Calculated properties

When monoclinic SrGe<sub>3</sub>S<sub>4</sub> (space group Pm, #6) (300 K) is calculated with r2SCAN, the cubic anharmonicity of the forces at classical thermal amplitudes as a percentage of the harmonic term is 20, the Γ<sub>4ph</sub> as a percentage of Γ<sub>total</sub> for heat-carrying phonons is 12 and the 100 × κ<sub>C</sub>/(κ<sub>P</sub> + κ<sub>C</sub>) is 9. When monoclinic SrAuO<sub>2</sub> (space group C2/m, #12) (600 K) is calculated with r2SCAN, the cubic anharmonicity of the forces at classical thermal amplitudes as a percentage of the harmonic term is 26, the Γ<sub>4ph</sub> as a percentage of Γ<sub>total</sub> for heat-carrying phonons is 15 and the 100 × κ<sub>C</sub>/(κ<sub>P</sub> + κ<sub>C</sub>) is 8. We ran r2SCAN on monoclinic Ni<sub>3</sub>Sn<sub>4</sub> (space group C2/m, #12) (600 K) and found that its cubic anharmonicity of the forces at classical thermal amplitudes as a percentage of the harmonic term is 29, its Γ<sub>4ph</sub> as a percentage of Γ<sub>total</sub> for heat-carrying phonons is 11 and its 100 × κ<sub>C</sub>/(κ<sub>P</sub> + κ<sub>C</sub>) is 11. When tetragonal Zn<sub>2</sub>GaPN<sub>4</sub> (space group I-4, #82) (300 K) is calculated with r2SCAN, the cubic anharmonicity of the forces at classical thermal amplitudes as a percentage of the harmonic term is 13, the Γ<sub>4ph</sub> as a percentage of Γ<sub>total</sub> for heat-carrying phonons is 4 and the 100 × κ<sub>C</sub>/(κ<sub>P</sub> + κ<sub>C</sub>) is 0.00. When monoclinic P<sub>2</sub>S<sub>7</sub> (space group P2<sub>1</sub>/c, #14) (300 K) is calculated with r²SCAN+rVV10, the cubic anharmonicity of the forces at classical thermal amplitudes as a percentage of the harmonic term is 16, the Γ<sub>4ph</sub> as a percentage of Γ<sub>total</sub> for heat-carrying phonons is 15 and the 100 × κ<sub>C</sub>/(κ<sub>P</sub> + κ<sub>C</sub>) is 19. We ran r2SCAN on NiSeS (space group P213) (at 300 K) and found that its cubic anharmonicity of the forces at classical thermal amplitudes as a percentage of the harmonic term is 16, its Γ<sub>4ph</sub> as a percentage of Γ<sub>total</sub> for heat-carrying phonons is 5 and its 100 × κ<sub>C</sub>/(κ<sub>P</sub> + κ<sub>C</sub>) is 2. We ran r2SCAN on hexagonal FePt<sub>3</sub>O<sub>8</sub> (space group P6<sub>3</sub>mc, #186) (600 K) and found that its cubic anharmonicity of the forces at classical thermal amplitudes as a percentage of the harmonic term is 18, its Γ<sub>4ph</sub> as a percentage of Γ<sub>total</sub> for heat-carrying phonons is 5 and its 100 × κ<sub>C</sub>/(κ<sub>P</sub> + κ<sub>C</sub>) is 5. When orthorhombic Sr<sub>3</sub>AlAs<sub>3</sub> (space group Cmce, #64) (300 K) is calculated with r²SCAN+rVV10, the cubic anharmonicity of the forces at classical thermal amplitudes as a percentage of the harmonic term is 19, the Γ<sub>4ph</sub> as a percentage of Γ<sub>total</sub> for heat-carrying phonons is 6 and the 100 × κ<sub>C</sub>/(κ<sub>P</sub> + κ<sub>C</sub>) is 12. We ran r²SCAN+U on Ba3Nb2VO9 (space group P-3m1) (at 300 K) and found that its cubic anharmonicity of the forces at classical thermal amplitudes as a percentage of the harmonic term is 14, its Γ<sub>4ph</sub> as a percentage of Γ<sub>total</sub> for heat-carrying phonons is 5 and its 100 × κ<sub>C</sub>/(κ<sub>P</sub> + κ<sub>C</sub>) is 6. When hexagonal Gd<sub>3</sub>WO<sub>6</sub>(BO<sub>3</sub>) (space group P6<sub>3</sub>, #173) (600 K) is calculated with r2SCAN, the cubic anharmonicity of the forces at classical thermal amplitudes as a percentage of the harmonic term is 20, the Γ<sub>4ph</sub> as a percentage of Γ<sub>total</sub> for heat-carrying phonons is 10 and the 100 × κ<sub>C</sub>/(κ<sub>P</sub> + κ<sub>C</sub>) is 36. We ran r2SCAN on Mg2ZnSeS2 (space group Cmc21) (at 600 K) and found that its cubic anharmonicity of the forces at classical thermal amplitudes as a percentage of the harmonic term is 30, its Γ<sub>4ph</sub> as a percentage of Γ<sub>total</sub> for heat-carrying phonons is 17 and its 100 × κ<sub>C</sub>/(κ<sub>P</sub> + κ<sub>C</sub>) is 4. When trigonal SrBi<sub>2</sub>O<sub>6</sub> (space group P-31m, #162) (600 K) is calculated with r2SCAN, the cubic anharmonicity of the forces at classical thermal amplitudes as a percentage of the harmonic term is 21, the Γ<sub>4ph</sub> as a percentage of Γ<sub>total</sub> for heat-carrying phonons is 9 and the 100 × κ<sub>C</sub>/(κ<sub>P</sub> + κ<sub>C</sub>) is 8. When barysilite (Pb<sub>8</sub>MnSi<sub>6</sub>O<sub>21</sub>) (300 K) is calculated with r²SCAN+U, the cubic anharmonicity of the forces at classical thermal amplitudes as a percentage of the harmonic term is 15, the Γ<sub>4ph</sub> as a percentage of Γ<sub>total</sub> for heat-carrying phonons is 19 and the 100 × κ<sub>C</sub>/(κ<sub>P</sub> + κ<sub>C</sub>) is 60. We ran r²SCAN+U on the calcium manganese tungsten oxide Ca2MnWO6 (space group P2_1/c) (calculated at 600 K) and found that its cubic anharmonicity of the forces at classical thermal amplitudes as a percentage of the harmonic term is 23, its Γ<sub>4ph</sub> as a percentage of Γ<sub>total</sub> for heat-carrying phonons is 15 and its 100 × κ<sub>C</sub>/(κ<sub>P</sub> + κ<sub>C</sub>) is 35. We ran r2SCAN on orthorhombic Cs<sub>2</sub>LiPO<sub>4</sub> (space group Cmc2<sub>1</sub>, #36) (300 K) and found that its cubic anharmonicity of the forces at classical thermal amplitudes as a percentage of the harmonic term is 16, its Γ<sub>4ph</sub> as a percentage of Γ<sub>total</sub> for heat-carrying phonons is 17 and its 100 × κ<sub>C</sub>/(κ<sub>P</sub> + κ<sub>C</sub>) is 15. We ran r2SCAN on ZnS (space group P3m1) (at 600 K) and found that its cubic anharmonicity of the forces at classical thermal amplitudes as a percentage of the harmonic term is 28, its Γ<sub>4ph</sub> as a percentage of Γ<sub>total</sub> for heat-carrying phonons is 30 and its 100 × κ<sub>C</sub>/(κ<sub>P</sub> + κ<sub>C</sub>) is 6. When monoclinic Na<sub>2</sub>LiIrO<sub>4</sub> (space group P2/m, #10) (300 K) is calculated with r2SCAN, the cubic anharmonicity of the forces at classical thermal amplitudes as a percentage of the harmonic term is 18, the Γ<sub>4ph</sub> as a percentage of Γ<sub>total</sub> for heat-carrying phonons is 12 and the 100 × κ<sub>C</sub>/(κ<sub>P</sub> + κ<sub>C</sub>) is 3. When BaAl2S4 (space group I422) (at 600 K) is calculated with r²SCAN+rVV10, the cubic anharmonicity of the forces at classical thermal amplitudes as a percentage of the harmonic term is 24, the Γ<sub>4ph</sub> as a percentage of Γ<sub>total</sub> for heat-carrying phonons is 14 and the 100 × κ<sub>C</sub>/(κ<sub>P</sub> + κ<sub>C</sub>) is 7. When rhombohedral BaZn<sub>2</sub>(AsO<sub>4</sub>)<sub>2</sub> (space group R-3, #148) (300 K) is calculated with r2SCAN, the cubic anharmonicity of the forces at classical thermal amplitudes as a percentage of the harmonic term is 16, the Γ<sub>4ph</sub> as a percentage of Γ<sub>total</sub> for heat-carrying phonons is 10 and the 100 × κ<sub>C</sub>/(κ<sub>P</sub> + κ<sub>C</sub>) is 15. We ran r2SCAN on monoclinic Y<sub>5</sub>ScN<sub>6</sub> (space group C2/m, #12) (300 K) and found that its cubic anharmonicity of the forces at classical thermal amplitudes as a percentage of the harmonic term is 11 and its Γ<sub>4ph</sub> as a percentage of Γ<sub>total</sub> for heat-carrying phonons is 16. We ran r2SCAN on monoclinic SrMgGe<sub>2</sub>O<sub>6</sub> (space group C2/c, #15) (300 K) and found that its cubic anharmonicity of the forces at classical thermal amplitudes as a percentage of the harmonic term is 16, its Γ<sub>4ph</sub> as a percentage of Γ<sub>total</sub> for heat-carrying phonons is 4 and its 100 × κ<sub>C</sub>/(κ<sub>P</sub> + κ<sub>C</sub>) is 8. We ran r2SCAN on tetragonal SrAu<sub>2</sub>O<sub>4</sub> (space group I4<sub>1</sub>/a, #88) (600 K) and found that its cubic anharmonicity of the forces at classical thermal amplitudes as a percentage of the harmonic term is 20, its Γ<sub>4ph</sub> as a percentage of Γ<sub>total</sub> for heat-carrying phonons is 10 and its 100 × κ<sub>C</sub>/(κ<sub>P</sub> + κ<sub>C</sub>) is 5. We ran r2SCAN on rhombohedral Ca<sub>3</sub>MoO<sub>6</sub> (space group R-3, #148) (600 K) and found that its cubic anharmonicity of the forces at classical thermal amplitudes as a percentage of the harmonic term is 23, its Γ<sub>4ph</sub> as a percentage of Γ<sub>total</sub> for heat-carrying phonons is 7 and its 100 × κ<sub>C</sub>/(κ<sub>P</sub> + κ<sub>C</sub>) is 20. We ran r²SCAN+U on cubic Ba<sub>2</sub>MnZrO<sub>6</sub> (space group Fm-3m, #225) (300 K) and found that its cubic anharmonicity of the forces at classical thermal amplitudes as a percentage of the harmonic term is 13, its Γ<sub>4ph</sub> as a percentage of Γ<sub>total</sub> for heat-carrying phonons is 4 and its 100 × κ<sub>C</sub>/(κ<sub>P</sub> + κ<sub>C</sub>) is 3.